We ran HISS on Y3Ni2Zn [P4/mmm] and found that its calculated electronic band gap is 0.00 eV.
When a (11-20)-oriented PbSnSSe surface [R3m] (8.4 Å film) is calculated with DFT (LDA) (remark: doubtful: the cells may differ in a second way, such as a distortion that only some of them made, so their differences needn't come from the stated change), the calculated electronic band gap is 0.87 eV.
When a (010)-oriented YAu6Al surface [C2/m] (8.6 Å film) is calculated with DFT-HSE06, the calculated electronic band gap is 0.00 eV.
When SrAg2SiTe3Se [P1] is calculated with DFT-r2SCAN (remark: doubtful: the gap is so narrow that the bands may be crossed or inverted), the calculated electronic band gap is 0.11 eV.
When the (11-20) surface of CsPbTlBr6 [P312] (15.1 Å film) is calculated with r²SCAN+rVV10, the calculated electronic band gap is 1.71 eV.
We ran DFT (LDA) on a (010)-oriented MnFe4Ni surface [Amm2] (5.7 Å film) and found that its calculated electronic band gap is 0.00 eV.
We ran LDA (VWN) on a (10-10) film of Y2Pt4InAl (about 8 Å thick, with Ag for the outermost Pt) and found that its calculated electronic band gap is 0.00 eV.
When the (001) surface of BaMgAg [Pnma] (4.5 Å film) is calculated with HSE12s, the calculated electronic band gap is 0.00 eV.
We ran r²SCAN+SOC on a (010)-oriented MgCu2SiSe3Te surface [Cm] (16.3 Å film) and found that its calculated electronic band gap is 1.68 eV.
When Ba2HfTiS6 [P4mm] is calculated with DFT-HSE06, the calculated electronic band gap is 0.78 eV.
When a 2D sheet of TaNi2S3 [P2_1/m] (1 layer) is calculated with PBEsol+DMFT, the calculated electronic band gap is 0.00 eV.
We ran HISS on CsRb2ScF6 [Fm-3m] and found that its calculated electronic band gap is 8.67 eV.
When a (010)-oriented Ba2SrWO6 surface [C2/m] (6.0 Å film) is calculated with rMS-RPBEl, the calculated electronic band gap is 2.62 eV.
We ran DFT-PBEsol on K4InBr5 [I4/m] and found that its calculated electronic band gap is 2.82 eV.
When a (111)-oriented Mg2C surface [Fm-3m] (12.5 Å film) is calculated with evGW0@r²SCAN, the calculated electronic band gap is 1.79 eV.
When Y3ScGeBiTe2 [Pm] is calculated with DFT-PBEsol, the calculated electronic band gap is 0.00 eV.
We ran HISS on a (110)-oriented MgC2 surface [P4_2/mnm] (11.1 Å film) and found that its calculated electronic band gap is 4.42 eV.
When Ag14MnAu [P-1] is calculated with DFT-PBEsol, the calculated electronic band gap is 0.00 eV.
When a (11-20)-oriented ScAgGe surface [P-6m2] (8.6 Å film) is calculated with vdW-DF-cx, the calculated electronic band gap is 0.00 eV.
We ran DFT-PBEsol on the (100) surface of Np [P4/nmm] (6.8 Å film) and found that its calculated electronic band gap is 0.00 eV. Experiment gives bulk Np (β, P4/nmm) a band gap of 0 eV (metallic, no gap).
When Rb2SrZn2S4 [C2/m] is calculated with evGW0@r²SCAN, the calculated electronic band gap is 4.02 eV.
We ran WC on a (111)-oriented Ti3Ga surface [Pm-3m] (9.2 Å film) and found that its calculated electronic band gap is 0.00 eV.
When Hg2ZnS3 [Cmc2_1] is calculated with rMS-RPBEl, the calculated electronic band gap is 0.53 eV.
When Ca2CuGe2 [C2/m] is calculated with DFT-HSE06, the calculated electronic band gap is 0.00 eV.